Simulation summary

| formula | symmetry | experiment | method | result |
|---|---|---|---|---|
| tetragonal GaAs | I4/mmm | GaAs (cubic, F-43m): density = 5.3 g/cm³ (single crystal); GaAs (zincblende, F-43m): cohesive energy = 3.25 eV per atom | DFT (r2SCAN) | ρ 6.00 g/cc; energy relative to competing phases 467 meV/atom; atomization energy per atom 2.84 eV atom⁻¹; density of states at the Fermi level 0.38 per eV per atom |
| Ra4ZrO6 | R-3c | - | DFT (r2SCAN) | ρ 8.27 g/cc; energy relative to competing phases 58 meV/atom; atomization energy per atom 5.54 eV atom⁻¹ |